Calculated properties

PBEsol ΔSCF on r2SCAN geometries run on 2H-moly disulfide in P6₃/mmc, Hᵢ defect, 2H polytype, at the measured lattice, charge -1, atom: S with 1 H at 1.44 Å and 3 Mo at 2.43 to 2.74 Å, 1.4 Å from the defect (remark: such values missed their lab check, which had only other elements) finished: S 2p binding energy shift with respect to the pristine bulk = -0.03 eV
HSE06 ΔSCF on r2SCAN geometries run on α-quartz silicon(IV) oxide in P3₂21, S_O-P_Si associate, charge -1, atom: S with 1 Si at 2.01 Å, part of the defect (remark: such values missed their lab check, which had only other elements) finished: S 2p XPS chemical shift vs. S on the O site (q = 0) = -3.08 eV